Simulation summary

| compound | symmetry | case | method | remark | result |
|---|---|---|---|---|---|
| gas-phase reaction MoOF4 → MoOF3 + F | - | - | optB88-vdW//PBE0-D3(BJ) | - | reaction enthalpy at 298 K 486.8 kJ/mol |
| beta-Si3N4 | - | defect pair of the silicon vacancy and an oxygen interstitial defect, charge +3, spin 1/2, about C1 symmetry, nucleus: N with 1 N at 1.35 Å and 2 Si at 1.79 to 1.89 Å, 1.35 Å from the atom with the most spin | DFT-HSE06 | - | principal ¹⁴N hyperfine value (smallest in size) -4.82 MHz; principal ¹⁴N hyperfine value (middle in size) -5.27 MHz; principal ¹⁴N hyperfine value (largest in size) 35.4 MHz; core-polarization part of the isotropic ¹⁴N hyperfine coupling -12.6 MHz |
| amorphous form of Ga2O3 | - | O atom (neighbours Ga at 1.86 Å (which has 4 O), Ga at 1.88 Å (4 O), Ga at 1.94 Å (6 O)), defect-free, quenched sample 2, 1 eV broadening, energy scale calibrated to ZnO's measured peak | LAK with a full core hole on r²SCAN geometries | such values missed their lab check; a learned potential made the glass | onset of the O K-edge absorption (where the cross-section reaches 0.25 Mb) 533.04 eV; centroid of the O K-edge absorption (over 528 to 548 eV) 538.86 eV; peak energy of the O K-edge absorption (1st of 4 peaks) 535.6 eV; peak energy of the O K-edge absorption (2nd of 4 peaks) 538.5 eV; peak energy of the O K-edge absorption (3rd of 4 peaks) 545.3 eV; peak energy of the O K-edge absorption (4th of 4 peaks) 547.1 eV |
| H at an interstitial site in amorphous Ga-Zn oxide (Ga:Zn = 1:5 at. ratio) | - | mean over sites, Fermi level at the conduction band minimum, against ½H2 | DD-PBE0 | a learned potential made the glass; not checked against measurements; some of its traps are shallow in r2SCAN, and may ionise in a larger cell | formation energy (charge -1) 0.00 eV |
| amorphous Al2O3 surface with an OH density of 7.2 nm⁻² | - | reaction O-H* + HfCl4 → O-HfCl3* + HCl, 1.11 nm² cell, gas at 10 Pa | transition-state theory on optB88-vdW//r²SCAN+rVV10 | not checked against measurements; one patch of a glass that a learned potential made; other bonds change too; the slab has a lower form | Arrhenius activation energy of desorption of the gaseous product (250 °C) 0.19 eV; log10 of the rate constant of desorption of the gaseous product in s⁻¹ (250 °C) 12.7 |
| the Σ3 (44-5)/(-2-27)[1-10] asymmetric tilt grain boundary in fcc Cu | - | - | LAK + Landauer transport | the same calculation in r2SCAN missed its lab check | specific resistance 0.123 fΩ m²; mean electron reflection probability (incident from the (44-5) grain) 11.4 %; mean electron reflection probability (incident from the (-2-27) grain) 12.8 %; Landauer conductance per area 0.9872 ×10¹⁵ S/m² |
| TiN | Fm-3m | (153) surface, unreconstructed, vicinal to N-ended (111), lowest-energy edge termination in PBEsol at midway chemical potentials, whose least coordinated atom is N with 3 neighbours, with 1 fewer N atom per period than the crystal and its terraces would have | DFT-PBEsol | not checked against measurements | surface energy (chemical potentials midway between the pure elements' limits) 2.68 J/m2 |
| wurtzite-structure GaN with 4.17% of its cation sites occupied by B | - | (0001) film at -2% biaxial strain, one quasi-random Ga46B2N48 cell, single domain | DFT-PBEsol | not checked against measurements | piezoelectric constant e33 0.49 C/m²; piezoelectric constant e31 -0.61 C/m²; piezoelectric constant e15 -0.39 C/m²; piezoelectric constant e31,f of a clamped film -0.73 C/m² |
| ferroelectric orthorhombic HfO2 | - | nitrogen atom occupying an oxygen lattice site, charge 0, spin 1/2, on the O site with 3 Hf at a mean 2.10 Å, about C1 symmetry, nucleus: O with 4 Hf at 2.12 to 2.26 Å, 2.8 Å from the atom with the most spin | r²SCAN on HSE06 geometries | the electron may be partly the host's own | quadrupole coupling eQVzz/h of ¹⁷O -1.15 MHz; net spin on the atom (in its Voronoi cell) 0.027 electrons |
| Zr2PbC | P63/mmc | r2SCAN structure | LAK + Boltzmann transport with a constant mean free path | not checked against measurements | transverse orbital magnetoresistance Δρ/ρ (averaged over three axes, with field times mean free path at 100 T nm) 1.4 %; transverse orbital magnetoresistance Δρ/ρ (averaged over three axes, with field times mean free path at 1000 T nm) 37 %; longitudinal orbital magnetoresistance Δρ/ρ (averaged over three axes, with field times mean free path at 100 T nm) 0.73 %; longitudinal orbital magnetoresistance Δρ/ρ (averaged over three axes, with field times mean free path at 1000 T nm) 12 % |
| Al in place of Hf paired with a vacancy of O at the 180° domain wall on (010) in polar orthorhombic (Pca21) Hf0.5Zr0.5O2 | - | with the tetragonal pattern reversed and the polar layers in register, which is locally Pbca, cations ordered in planes that alternate along c, charge +1, defect at (0, 0, 0) and (0.25, -0.25, 0.25) of the non-polar parent's cell, 3-fold O site, one defect per 53 Å² of wall | r²SCAN+rVV10 | - | shortest bond of Al (at its best place at the wall) 1.83 Å; Bader charge of Al (at its best place at the wall) 2.59 e; shortest bond of Al (in its preferred domain) 1.82 Å; Bader charge of Al (in its preferred domain) 2.59 e |
| gas-phase ligand-exchange reaction MoCl4 + Si2H6 → MoHCl3 + SiH3SiH2Cl | - | - | CCSD(T)//ωB97X-D3(BJ) | not checked against measurements | reaction enthalpy at 298 K 17.5 kJ/mol |
| amorphous In-Ga-Zn oxide (In:Ga:Zn = 2:2:1) | - | O atom (bonded to 2 In and 1 Ga; 3.38 Å from the defect) at interstitial H (charge -1; as a hydroxyl; nearest metals In at 2.6 Å, Ga at 2.7 Å, In at 2.8 Å, In at 2.9 Å and In at 2.9 Å) | HSE06 on r²SCAN geometries | such values missed their lab check; a learned potential made the glass; the structure isn't a minimum in HSE06; metals trap two of the electrons, and in HSE06 such forms are almost never as stable as charge +1; includes a lasting rearrangement of the glass | quadrupole coupling C_Q of ¹⁷O 4.66 MHz |
| hexagonal GaN | P63mc | wurtzite structure, under a constant hydrostatic pressure of 4 GPa, in tension along [0001], other stresses relaxed, stress and strain counted from the hydrostatic state | RPBE | - | true tensile stress (at 1% tensile strain) 3.21 GPa; true tensile stress (at 2.5% tensile strain) 8.04 GPa; true tensile stress (at 5% tensile strain) 15.7 GPa; true tensile stress (at 7.5% tensile strain) 22.3 GPa; true tensile stress (at 10% tensile strain) 27.6 GPa; true tensile stress (at 12.5% tensile strain) 30.7 GPa |
| rock-salt TaC | Fm-3m | manganese atom occupying a tantalum lattice site | DFT-PBEsol | not checked against measurements | isotropic principal value of the elastic dipole (positive if it expands the crystal) -7.3 eV |
| reaction TiCpCl3(g) + 7/6 Si3H8(g) → TiSi2(s) + CpH(g) + 3/2 SiCl2(g) + 25/6 H2(g) | - | - | ωB97M-V with measured sublimation enthalpies and rev-vdW-DF2's formation energy of the solid | this method missed its lab check | reaction enthalpy at 298 K 1.36 eV |